DFT results

| Crystal | System | Functional | Remark | Isotropic ¹⁴N hyperfine coupling a [MHz] | Axial ¹⁴N hyperfine coupling b (A∥ = a + 2b) [MHz] |
|---|---|---|---|---|---|
| aluminum nitride AlN | Ag dopant on an Al site, charge 0, spin 1, about C1 symmetry, nucleus: N with 3 Al at 1.83 to 1.87 Å and 1 Ag at 2.12 Å, 3.49 Å from the atom with the most spin | r²SCAN on HSE06 geometries | in a test radical the isotropic part was over 25% off the all-electron value | 7.90 | 5.61 |